DFT results

ωB97X-D3(BJ) run on gaseous MoPhF5⁻, doublet, anion of: pentafluoro(phenyl)molybdenum finished: largest F-Mo-F angle = 176 degrees